- tetragonal Bi2Cu2O2SSe (P4mm, tetragonal): rVV10 C33 92.94 GPa, C44 23.68 GPa, Voigt-Reuss-Hill Poisson ratio ν_VRH 0.331
- low cristobalite (silica), (001)-oriented surface, 10.6 Å slab: PET-MAD-S 1.6 (machine-learned potential) surface energy per unit area 2.17 J/m2; vs expt.: SiO2 (amorphous): mean surface energy 0.259 J/m² (296 K, surface enthalpy, dried precipitated silica gel, heat of solution calorimetry)
- triclinic NaBH3 (P-1, triclinic): HSEsol calculated maximum gap around the Fermi energy 5.796 eV, calculated energy gap between occupied and unoccupied states 5.796 eV
- (010)-oriented orthorhombic PtTiSi2 surface (Pmn2_1, orthorhombic), 11.1 Å slab: GGA-PBEsol surface energy per unit area 1.76 J/m2
- (10-11)-oriented rhombohedral Al2CuAg2 surface (R-3m, rhombohedral), 9.9 Å slab: EV93 near-Fermi-level density of states (DOS, window half-width ≈ 0.2 eV) 0.334 states/eV per atom
- monoclinic ZnCu2SiSe2Te2 (C2, monoclinic), In_Zn, 25% In doping: HSE (remark: doubtful) calculated maximum gap around the Fermi energy 0.749 eV, net magnetic moment of the simulation cell (spin only) 0.000 μ_B, highest spin moment of any atom 0.000 μ_B
- (100)-oriented orthorhombic NiHfGe2 surface (Pmn2_1, orthorhombic), 7.8 Å slab: BLYP electron work function 3.91 eV
- AgAu5Sc6, (010) slab, ~7 Å thick ({110} of the parent cubic lattice), outermost Au replaced by Cu: HSE calculated energy gap 0.00 eV
- (100)-oriented tetragonal TaHfVO6 surface (P4_2nm, tetragonal), 7.1 Å slab: HSE ionization potential 6.70 eV
- tetragonal Pd2Sc3 (P4/mbm, tetragonal): PET-MAD-S 1.6 (machine-learned potential) shear modulus (VRH average) 13.51 GPa, aggregate Young's modulus Y (VRH) 38.43 GPa, C11 90.40 GPa, C12 86.40 GPa, C13 75.94 GPa, C33 88.98 GPa
- monoclinic Sn3TaS4Se4 (P2/m, monoclinic): HSE06+D3(BJ) near-Fermi-level density of states (DOS, window half-width ≈ 0.4 eV) 0.142 states/eV per atom
- TiSn3S3Se5 (Pm): r2SCAN-L (remark: doubtful) reciprocal of the direction-averaged inverse hole effective mass 0.511 m0